Simulation summary

MACE-MPA-0 (machine-learned potential) predicts that HgZn3S3Se (space group P3m1) has a compression modulus of 59 GPa.
SevenNet-l3i5 (machine-learned potential) predicts that tetragonal MnFePt6 (space group P4/mmm, #123) (remark: without LO-TO splitting) has a highest phonon wavenumber at q = 0 (without LO–TO splitting) of 197 1/cm.